We ran RPBE ΔSCF on r²SCAN+rVV10 geometries on a surface Cu atom (bonded to H and 8 Cu; level with the adsorbate-free surface's top heavy atom; one of 3 alike) beside reacted HCl (split into Cl (on Cu) and H (on Cu)) on bare (100)-oriented copper surface (coverage = 0.99/nm2) (remark: other products may be lower) and found that its E_B(Cu 2p3/2) (E_F = 0, calibrated to one experimental line) is 932.61 eV and its Cu 2p3/2 binding energy shift relative to the substrate peak is -0.20 eV.